Simulation summary

In₂PAs [P3m1, No. 156] by SevenNet-0 (machine-learned potential) (remark: without LO-TO splitting) -> highest optical phonon frequency at Γ 308 cm-1
B₂NAs [P6̄m2, No. 187], constrained to the B₂NP lattice by rev-vdW-DF2 (remark: without LO-TO splitting) -> highest optical phonon frequency at Γ 1372 cm-1